1. Ag₂AuCa₄ (R-3m): SCAN+rVV10 near-Fermi-level density of states (DOS, window half-width ≈ 0.4 eV) 0.648 states/eV per atom